DFT results

Ge5Si in P31m, #157 was studied in GGA-PBEsol, where its C33 equals 167.3 GPa, its C44 equals 40.13 GPa, its polycrystalline Poisson's ratio ν (Hill average) equals 0.222 and its empirical Vickers hardness estimate equals 7.448 GPa. Rhodium on the cobalt site (Rh_Co) in MoIr2Co in Cmcm, #63 (1/8 substitution) was studied in HSE, where its N(E) within ~0.4 eV of EF equals 0.602 states/eV per atom. Ga6P2As3Sb in Pmm2 was studied in r²SCAN, where its lattice constant a equals 4.013 angstrom, its lattice constant b equals 12.05 angstrom and its unit-cell edge length c equals 5.651 angstrom. Ca5Zn4Ga (101) in P4/mmm, #123 (3.5 Å thick layer) was studied in vdW-DF, where its electron work function equals 1.94 eV.